PET-OMat-S (machine-learned potential) run on Ni1 Rh3 (I4/mmm) finished: E_form = 0.0 eV per atom
DFT (r2SCAN) run on Ga1 Rh9 W2 (P4/mmm), point defect Zr_W, 1-in-8 replacement finished: substitutional energy = -1.8 eV
DFT (r2SCAN) run on Cl1 F6 Na3 Sn2 (R-3c), point defect Bi_Sn, 1-in-4 replacement (remark: doubtful: the k-mesh, or the interpolation on it, may be too coarse) finished: net spin magnetisation per cell = 0.500 μ_B, maximum site-projected spin moment = 0.057 μ_B
DFT (r2SCAN) run on CaTi2N3 (Immm), (010) surface, 10.3 Å film finished: γ_surf = 1.3 J/m^2
hybrid DFT (HSE06) run on SrGaAlSe4 (P4/nbm), (100) surface, 3.8 Å film finished: computed direct band gap = 3.441 eV
MACE-MPA-0 (machine-learned potential) run on Hf1 Sr2 Te4 (Pbam), neutral point defect Vac_Te (5-fold site), 28-atom simulation cell, with respect to the elemental phases finished: ΔE_f = 2.9 eV
BEEF-vdW run on Sr6ZnIn (C2/m), Hf substituting for Sr (12-fold site), 1 in 24 (remark: doubtful: it includes the strain energy of another functional's geometry) finished: substitutional energy = 2.9 eV
DFT-PBEsol run on B1 Pd6 (C2/c), neutral point defect B_i, 42-atom simulation cell, B-rich chemical potentials finished: ΔE_f = -0.9 eV